First-principles data

PBEsol gives TiRu2CN2 [Cm] (on the lattice of TiMo2CN2) an electronic density of states near the Fermi level (within about 0.2 eV) of 0.508 states/eV per atom, a direction-averaged Drude plasma frequency of 4.051 eV and an orientation-averaged ρλ product of 11.84 10⁻¹⁶ Ω m².
PBEsol+D3(BJ) gives Cu2In [Cmcm] an electronic density of states near the Fermi level (within about 0.2 eV) of 0.273 states/eV per atom.
r²SCAN+SOC predicts that MgTi5 [P-6m2] has an electronic density of states near the Fermi level (within about 0.2 eV) of 0.872 states/eV per atom.
LDA gives HfInTe2 [R-3m] an electronic density of states near the Fermi level (within about 0.2 eV) of 0.588 states/eV per atom and a ⟨v_F⟩ of 5.193 10⁵ m/s.
PBEsol predicts that HfNbW2C4 [Pmm2] has an electronic density of states near the Fermi level (within about 0.2 eV) of 0.381 states/eV per atom, a shear modulus (VRH average) of 201.1 GPa, a modulus of elasticity (Hill average) of 502.7 GPa, a polycrystalline Poisson's ratio ν (Hill average) of 0.250, a speed of sound (longitudinal, polycrystalline) of 6.768 km/s and a polycrystalline transverse sound velocity of 3.908 km/s.
optB88-vdW predicts that MgPtPdSi [Pmmm] (on the lattice of MgPtPdGe) has an electronic density of states near the Fermi level (within about 0.2 eV) of 0.465 states/eV per atom and a ⟨v_F⟩ of 6.187 10⁵ m/s.
HISS predicts that BaIr2BP [I4mm] has an electronic density of states near the Fermi level (within about 0.2 eV) of 0.190 states/eV per atom.
PBEsol gives CaCuSb [P63/mmc] an electronic density of states near the Fermi level (within about 0.2 eV) of 0.168 states/eV per atom.
r²SCAN+rVV10 gives Ni2AlGa [P4/mmm] an electronic density of states near the Fermi level (within about 0.2 eV) of 0.410 states/eV per atom and a ⟨v_F⟩ of 6.898 10⁵ m/s.
r2SCAN gives ZrMo3CN3 [Amm2] an electronic density of states near the Fermi level (within about 0.2 eV) of 0.499 states/eV per atom.
vdW-DF-C09 gives La2AgAu [Amm2] an electronic density of states near the Fermi level (within about 0.2 eV) of 0.854 states/eV per atom and a ⟨v_F⟩ of 3.281 10⁵ m/s.
r²SCAN-L predicts that Hf2CrN3 [Immm] has an electronic density of states near the Fermi level (within about 0.2 eV) of 0.271 states/eV per atom, a spin polarization near the Fermi level of -21.84 % and a max. atomic spin moment m_s of 2.678 μ_B.
HSE06 predicts that RuPt [P4/mmm] (+5.4% shear strain between [100] and [001]) has an electronic density of states near the Fermi level (within about 0.2 eV) of 1.074 states/eV per atom, a ⟨v_F⟩ of 5.555 10⁵ m/s, an elastic strain energy of 26.56 meV atom⁻¹ and a τ of 11.07 GPa.
r2SCAN predicts that TiNiCuAl [F-43m] (P = 8 GPa) has an electronic density of states near the Fermi level (within about 0.2 eV) of 0.458 states/eV per atom and a ⟨v_F⟩ of 3.352 10⁵ m/s.
r²SCAN+D3(BJ) predicts that 1T-TiTe2 [P-3m1] (uniaxial strain ∥ [1-100]: +1.5%, transverse dimensions constant) has an electronic density of states near the Fermi level (within about 0.2 eV) of 0.431 states/eV per atom, a ⟨v_F⟩ of 3.827 10⁵ m/s, an elastic strain energy of 1.421 meV atom⁻¹ and a longitudinal stress in uniaxial tension (+) or compression (−) of 1.214 GPa.
r²SCAN+rVV10 gives ZnRh3 [I4/mmm] an electronic density of states near the Fermi level (within about 0.2 eV) of 0.676 states/eV per atom and a ⟨v_F⟩ of 3.588 10⁵ m/s.
PBEsol predicts that Ca3MgCu2 [P4/mmm] (-0.5% biaxial strain in the (100) plane) has an electronic density of states near the Fermi level (within about 0.2 eV) of 0.821 states/eV per atom, an elastic strain energy of 0.203 meV atom⁻¹ and a direction-averaged in-plane stress σ_ip (positive for tension) of -0.307 GPa.
PBEsol predicts that Sc2N [P63mc] (under biaxial strain of +3.6% in the (11-20) plane, other dimensions fixed) has an electronic density of states near the Fermi level (within about 0.2 eV) of 0.938 states/eV per atom, an elastic strain energy of 29.22 meV atom⁻¹ and a direction-averaged in-plane stress σ_ip (positive for tension) of 7.497 GPa.
MS2 gives V4SnC2Se [P-6m2] an electronic density of states near the Fermi level (within about 0.2 eV) of 0.658 states/eV per atom.
r²SCAN+rVV10 gives gamma-TiAl [P4/mmm] an electronic density of states near the Fermi level (within about 0.2 eV) of 0.793 states/eV per atom and a ⟨v_F⟩ of 4.094 10⁵ m/s.
OFR2 gives Zr3Au2Cd [P4/mmm] (lattice parameters set to Zr3Au2In values) an electronic density of states near the Fermi level (within about 0.2 eV) of 1.123 states/eV per atom.
rMS-RPBEl predicts that TiNbSnC [P-6m2] has an electronic density of states near the Fermi level (within about 0.2 eV) of 0.579 states/eV per atom.
PBEsol gives Mg4LaY [F-43m] (-4.5% biaxial strain in the (110) plane) an electronic density of states near the Fermi level (within about 0.2 eV) of 0.978 states/eV per atom, an elastic strain energy of 27.29 meV atom⁻¹ and a direction-averaged in-plane stress σ_ip (positive for tension) of -3.902 GPa.
mBEEF predicts that TiTa2Al2 [P4/mbm] has an electronic density of states near the Fermi level (within about 0.2 eV) of 0.634 states/eV per atom.